Q: What does B3PW91 give for clausthalite (PbSe) (P = 6 GPa)?
A: The calculated smallest valence-to-conduction band gap at the same k-point is 0.329 eV.
Measurements on PbSe (rocksalt, Fm-3m) at ambient pressure find a smallest direct gap of 0.29 eV (300 K, direct).

Task: estimate the HSE06 result for KLiSe (P4/nmm, no. 129).
Answer: calculated smallest valence-to-conduction band gap at the same k-point 3.698 eV

Task: estimate the PBEsol result for MgZnSe₂ (P3m1, no. 156).
Answer: calculated smallest valence-to-conduction band gap at the same k-point 1.567 eV

Q: What does GFN1-xTB (tight binding) give for GeSi₃ (P3m1, no. 156) (+1.6% equibiaxial strain in (0001))?
A: The calculated smallest valence-to-conduction band gap at the same k-point is 0.605 eV.